r²SCAN+rVV10 gives Sn3SrTe4 (Pm) a mass density of 5.90 g/cm³, an energy relative to the most stable decomposition products of 27 meV per atom and a cohesive energy per atom of 3.49 eV per atom. r²SCAN+rVV10 gives BiSc2Te (Pbcm) a mass density of 6.71 g/cm³, an energy relative to the most stable decomposition products of -16 meV per atom, a cohesive energy per atom of 4.50 eV per atom and a N(EF) of 0.49 per eV per atom. DFT-r2SCAN gives TlCaSr (Pnma) a mass density of 5.12 g/cm³, an energy relative to the most stable decomposition products of -8 meV per atom and a cohesive energy per atom of 2.42 eV per atom. r²SCAN+rVV10 predicts that ordered Mg0.5Zn0.5S (Pmn21) has a mass density of 3.06 g/cm³, an energy relative to the most stable decomposition products of 42 meV per atom and a cohesive energy per atom of 3.71 eV per atom. optB86b-vdW gives InSb2Te4 (R-3m) a mass density of 6.50 g/cm³, an energy relative to the most stable decomposition products of 11 meV per atom and a N(EF) of 0.56 per eV per atom. vdW-DF-cx predicts that MgLa2Sb4 (P-4m2) (non-spin-polarized) has a mass density of 6.26 g/cm³ and a N(EF) of 0.302 per eV per atom. DFT-r2SCAN predicts that Ir3Ba4O10 (Cmce) has a mass density of 8.41 g/cm³, an energy relative to the most stable decomposition products of -7 meV per atom, a cohesive energy per atom of 5.38 eV per atom and a N(EF) of 0.07 per eV per atom. DFT-r2SCAN gives Ba3O2Cl (P-3m1) a mass density of 5.47 g/cm³, an energy relative to the most stable decomposition products of 71 meV per atom, a cohesive energy per atom of 4.71 eV per atom and a N(EF) of 0.29 per eV per atom. DFT-r2SCAN predicts that Bi3La3O11 (Pn-3) has a mass density of 7.96 g/cm³, an energy relative to the most stable decomposition products of 92 meV per atom, a cohesive energy per atom of 5.13 eV per atom and a N(EF) of 0.23 per eV per atom. DFT-PBEsol gives LaIrIn2 (Cmcm) a mass density of 10.28 g/cm³, an energy relative to the most stable decomposition products of -16 meV per atom and a N(EF) of 0.50 per eV per atom. r²SCAN+rVV10 predicts that K4ZnBi2 (C2221) has a mass density of 3.81 g/cm³, an energy relative to the most stable decomposition products of -25 meV per atom and a cohesive energy per atom of 1.96 eV per atom. DFT (LDA) predicts that Bi2Te (P-3m1) has a mass density of 9.14 g/cm³, an energy relative to the most stable decomposition products of -1 meV per atom and a N(EF) of 0.05 per eV per atom. DFT-r2SCAN predicts that ZrRh2Si (Pnma) has a mass density of 8.79 g/cm³, an energy relative to the most stable decomposition products of 15 meV per atom, a cohesive energy per atom of 6.35 eV per atom and a N(EF) of 0.47 per eV per atom. DFT-r2SCAN predicts that Mg2BaSb2O8 (R-3) has a mass density of 4.99 g/cm³, an energy relative to the most stable decomposition products of 170 meV per atom and a cohesive energy per atom of 4.74 eV per atom. Experiment gives LaCoO3 (R-3c) a density of 7280 kg/m³ (298 K, from lattice constants). r²SCAN+U gives LaCoO3 (lanthanum cobaltite) (R-3c) a mass density of 7.32 g/cm³ and an energy relative to the most stable decomposition products of -27 meV per atom. DFT-r2SCAN gives ordered CuGa0.5Al0.5S2 (I-4) a mass density of 3.96 g/cm³, an energy relative to the most stable decomposition products of 1 meV per atom and a cohesive energy per atom of 4.09 eV per atom. DFT-r2SCAN gives Sn4Ga2Mn6Hf (P6/mmm) a mass density of 8.05 g/cm³, an energy relative to the most stable decomposition products of 20 meV per atom, a cohesive energy per atom of 3.57 eV per atom and a N(EF) of 0.49 per eV per atom. r²SCAN+U gives GdCu2O4 (C2/c) a mass density of 7.41 g/cm³ and an energy relative to the most stable decomposition products of -42 meV per atom. r²SCAN+rVV10 predicts that Sn2Ir2Ca3 (Pbcm) has a mass density of 7.40 g/cm³, an energy relative to the most stable decomposition products of -10 meV per atom, a cohesive energy per atom of 4.79 eV per atom and a N(EF) of 0.28 per eV per atom. r²SCAN+rVV10 gives CuAlSnSe4 (I-4) a mass density of 5.07 g/cm³, an energy relative to the most stable decomposition products of 11 meV per atom and a cohesive energy per atom of 3.76 eV per atom. r²SCAN+U gives CaMg3Ti4O12 (Im-3) a mass density of 4.00 g/cm³ and an energy relative to the most stable decomposition products of 65 meV per atom. DFT-r2SCAN predicts that TiAlLiO4 (Imma) has a mass density of 3.55 g/cm³, an energy relative to the most stable decomposition products of 40 meV per atom and a cohesive energy per atom of 6.12 eV per atom. r²SCAN+rVV10 predicts that ordered MgTe0.75S0.25 (P-43m) has a mass density of 3.51 g/cm³, an energy relative to the most stable decomposition products of 48 meV per atom and a cohesive energy per atom of 3.38 eV per atom. DFT-r2SCAN predicts that GaZnAsS (R3m) has a mass density of 4.72 g/cm³, an energy relative to the most stable decomposition products of 40 meV per atom and a cohesive energy per atom of 3.21 eV per atom. r²SCAN+rVV10 gives Pr2CF2 (P-3m1) a mass density of 6.40 g/cm³ and an energy relative to the most stable decomposition products of -13 meV per atom. DFT-r2SCAN gives ScAs5O14 (P21/c) (non-spin-polarized) a mass density of 3.92 g/cm³ and a cohesive energy per atom of 4.41 eV per atom. r²SCAN+rVV10 gives Bi3InZr5 (P63/mcm) a mass density of 9.67 g/cm³, an energy relative to the most stable decomposition products of -23 meV per atom, a cohesive energy per atom of 4.98 eV per atom and a N(EF) of 0.41 per eV per atom. DFT-r2SCAN gives lacunar spinel Nb4GaS8 a mass density of 4.59 g/cm³, an energy relative to the most stable decomposition products of 22 meV per atom and a cohesive energy per atom of 5.21 eV per atom. r²SCAN+U gives IrNiO4 (Cmmm) a mass density of 8.41 g/cm³, an energy relative to the most stable decomposition products of -5 meV per atom and a N(EF) of 0.25 per eV per atom. r²SCAN+rVV10 gives SnPbCa2Te4 (P4/mmm) a mass density of 5.83 g/cm³, an energy relative to the most stable decomposition products of 9 meV per atom and a cohesive energy per atom of 3.77 eV per atom. DFT-r2SCAN gives Zr6CN5 (C2/m) a mass density of 7.12 g/cm³, an energy relative to the most stable decomposition products of 1 meV per atom, a cohesive energy per atom of 7.29 eV per atom and a N(EF) of 0.27 per eV per atom. r²SCAN+U gives GaMnBiO5 (Pbam) a mass density of 7.45 g/cm³ and an energy relative to the most stable decomposition products of -6 meV per atom.